Computed values

HSE06 predicts that Ge3Sn6C [R3m] (at 3 GPa) has an average DOS within approximately ±0.2 eV of the Fermi level of 0.104 states/eV per atom.
mBEEF predicts that A15 AuV3 has an average DOS within approximately ±0.2 eV of the Fermi level of 1.623 states/eV per atom.
r2SCAN predicts that AlCu2Pd [#123] has an average DOS within approximately ±0.2 eV of the Fermi level of 0.373 states/eV per atom, an avg. Fermi velocity vF of 7.056 10⁵ m/s, a Hill shear modulus of 57.04 GPa, an aggregate Young's modulus Y (VRH) of 153.4 GPa, a C11 of 203.6 GPa and a C12 of 158.5 GPa.
rVV10 predicts that La2Pd2SnAs [P-6m2] (at 2 GPa) has an average DOS within approximately ±0.2 eV of the Fermi level of 0.534 states/eV per atom.
MS0 predicts that In3GaP3Bi [Pmm2] has an average DOS within approximately ±0.2 eV of the Fermi level of 0.029 states/eV per atom.
rev-vdW-DF2 predicts that Ni3Ti2 [#12] has an average DOS within approximately ±0.2 eV of the Fermi level of 0.969 states/eV per atom.
rVV10 gives ordered Cd0.5Zn0.5Te [#156] an average DOS within approximately ±0.2 eV of the Fermi level of 0.291 states/eV per atom.
LDA predicts that hcp gold [#194] (-0.5% [11-20] uniaxial strain) has an average DOS within approximately ±0.2 eV of the Fermi level of 0.283 states/eV per atom and an avg. Fermi velocity vF of 13.51 10⁵ m/s.
MS-PBEl gives Ru3Si2 [P-3m1] an average DOS within approximately ±0.2 eV of the Fermi level of 1.013 states/eV per atom.
PBEsol gives CCuMo2 [#194] (fixed Nb2CuC cell) an average DOS within approximately ±0.2 eV of the Fermi level of 0.567 states/eV per atom.
PBEsol gives BaLa2Pt [#160] an average DOS within approximately ±0.2 eV of the Fermi level of 1.329 states/eV per atom and an avg. Fermi velocity vF of 1.837 10⁵ m/s.
HISS+SOC gives AuInMg2 [#123] an average DOS within approximately ±0.2 eV of the Fermi level of 0.277 states/eV per atom and an avg. Fermi velocity vF of 12.87 10⁵ m/s.
HSE06 gives C49 TiSi2 [Cmcm] (+2% biaxial strain in the (100) plane) an average DOS within approximately ±0.2 eV of the Fermi level of 0.193 states/eV per atom, an energy relative to the unstrained structure of 10.06 meV/atom and an average in-plane normal stress (+ tensile, − compressive) of 5.560 GPa.
HSE06 gives VRh2 [Cmcm] an average DOS within approximately ±0.2 eV of the Fermi level of 0.632 states/eV per atom.
optB86b-vdW gives Au4Mg2Rh [#139] an average DOS within approximately ±0.2 eV of the Fermi level of 0.340 states/eV per atom.
WC predicts that GeN2PTi4 [#187] has an average DOS within approximately ±0.2 eV of the Fermi level of 0.425 states/eV per atom.